First-principles data

the gas-phase reaction Ru(C6H6)(chd) → Ru(C6H6) + chd, chd: 1,3-cyclohexadiene; a collision-limit estimate on r²SCAN-D4//PBE0-D3(BJ) with Lindemann falloff (remark: not checked against measurements; the products need a change of spin); log10 of the upper limit to the rate constant in s⁻¹ at 300 °C in 100 Pa of N2: -12.4
(Gd, Ga)-codoped ZrO2 in the antipolar Pbca structure (6.25% and 6.25% cation substitution, respectively, with compensating vacancies at 3.12% of O sites), stress-free, one quasi-random Zr28Gd2Ga2O62 cell; r²SCAN+rVV10 (remark: not checked against measurements); shortest pseudocubic lattice parameter: 5.067 Å; intermediate pseudocubic lattice parameter: 5.117 Å; length of the longest pseudocubic cell edge: 5.215 Å
amorphous mixed oxide of indium, gallium and zinc in the atomic proportions 5:1:6, In atom (neighbours O at 2.05, 2.14, 2.26 and 2.33 Å; nearest metal Zn at 2.76 Å; 2.83 Å from the defect) with the most spin in its sphere at an O vacancy holding one H (charge 0; as H on metal; the missing O was bonded to 3 In and 1 Zn; nearest metals Zn at 1.9 Å, In at 2.5 Å, Zn at 2.6 Å, In at 2.6 Å and In at 2.8 Å); HSE06 on r²SCAN geometries (remark: a learned potential made the glass; the structure isn't a minimum in HSE06; it may ionize in a larger cell; this form is never the stable one in HSE06); s-like net spin within the atom's PAW radius: 0.118 electrons; atomic p spin population (PAW sphere): 0.041 electrons; n_d↑ − n_d↓ in the atom's PAW sphere: 0.007 electrons
interstitial Mo in amorphous Si4O5N2, charge +2, mean over cells' lowest sites; r²SCAN (remark: this method missed its lab check; a learned potential made the glass); d_min(Mo–X), X = any neighbouring atom: 2.10 Å
gaseous MoCp2H2, name: bis(cyclopentadienyl)dihydridomolybdenum; ωB97M-V//ωB97X-D3(BJ); Mo(4d) character of the hole left by vertical ionisation: 80 %; C(2p) character of the hole left by vertical ionisation: 17 %; hole-orbital RMS radius (vertical ionisation): 1.5 Å
N on O's site in amorphous InGaZnO4 of low density (5.53 g/cm³), at an O site originally bonded to Zn at 1.96 Å, In at 2.05 Å, In at 2.07 Å; HSE06 (relaxed in HSE06) (remark: a learned potential made the glass; not checked against measurements, and a related check on crystals missed; one site in one model; includes a lasting rearrangement of the glass); (+/0) charge transition level below the CBM: 1.58 eV; (+/-) charge transition level above the VBM: 1.32 eV; (+/0) charge transition level above the VBM: 0.83 eV
wurtzite-structure Al0.67Sc0.33N with 16.7% of its cation sites occupied by B, (0001) film at +2% biaxial strain, one quasi-random Al24Sc16B8N48 cell, lowest unconstrained path found for polarization reversal in 48 formula units; HSE06 on r²SCAN+rVV10 geometries; calculated band gap (at the transition state): 3.25 eV
isolated slab with 5 metal-atom layers built from bulk ferroelectric Pca21 HfO2 in the (111) orientation, polar axis c, 1×2 cell, with 1 × (OH⁻ added on the positive face and H⁺ added on the negative face) per 90 Å² cell; r²SCAN+rVV10 (remark: not checked against measurements; includes the effect of the field from its faces' net charge); surface excess energy per unit area relative to the parent crystal and gaseous H2O at 0 K, averaged over both sides: 1.488 J/m^2; total energy referenced to the bulk monoclinic (P21/c) crystal and isolated H2O molecules at T = 0 K: 462.0 meV per cation; E_ads per charge pair put on the faces of the bare film by taking up H2O (negative if favourable): -3.082 eV
adsorbate-free Si(001)-(2×1) with one P atom immediately below the reaction site, reaction GeH4(g) → GeH3* + H* (dissociative adsorption) at the two atoms of one dimer (bare Si and bare Si), 2.36 nm² cell; transition-state theory on HSE06-D3(BJ)//r²SCAN+rVV10 (remark: r2SCAN+rVV10 missed its lab check on barriers; its electronic state is in doubt); log10 r (r in s⁻¹ per free site), from the gas phase at 1 Torr and 400 °C: 4.1; log10 r (r in s⁻¹ per free site), from the gas phase at 1 Torr and 600 °C: 3.9; log10 r (r in s⁻¹ per free site), from the gas phase at 1 Torr and 800 °C: 3.7; log10 r (r in s⁻¹ per free site), from the gas phase at 1 Torr and 1000 °C: 3.7; log10 of the surface reaction rate constant in s⁻¹, starting from the adsorbed state, at 400 °C: 10.1; log10 of the surface reaction rate constant in s⁻¹, starting from the adsorbed state, at 600 °C: 10.6
bare, unpassivated (10-10) GaN, surface Ga atom (bonded to 3 N, and to Cl of the adsorbate; 0.2 Å below the adsorbate-free surface's top heavy atom) beside reacted SiMe3Cl (split into C2H6ClSi (on Ga and N) and CH3 (on Ga)), coverage 1.01 per nm²; HSE06 ΔSCF on r²SCAN+rVV10 geometries (remark: its lab check passed, but had no case like this; other products may be lower); Ga 2p3/2 CLS relative to the substrate component: 0.49 eV
chromium–cesium neutral-atom pair in isolation, lowest electronic state found; scalar-relativistic r²SCAN; E(HOMO) at a distance of 0.3 Å: -3.99 eV; E(HOMO) at a distance of 0.35 Å: -5.51 eV; E(HOMO) at a distance of 0.4 Å: -4.64 eV; E(HOMO) at a distance of 0.45 Å: -5.48 eV; E(HOMO) at a distance of 0.5 Å: -4.95 eV; E(HOMO) at a distance of 0.6 Å: -5.16 eV
amorphous SiO2 with 4.1 OH groups/nm², C atom (in C4H12N, which has no bond to the surface; bonded to 3 H and C; 2.0 Å below the adsorbate-free surface's top heavy atom) of reacted HNEt2 (turned into C4H12N (with H from the slab, with no bond to the surface)), coverage 0.69 per nm²; HSE06 ΔSCF on r²SCAN+rVV10 geometries (remark: not checked against measurements; one small patch, and a learned potential made the glass; the surface is metastable, as it has a lower form; other products may be lower); core-level C 1s binding-energy shift (relative to C bonded to 3 H and C in gaseous HNEt2): -0.14 eV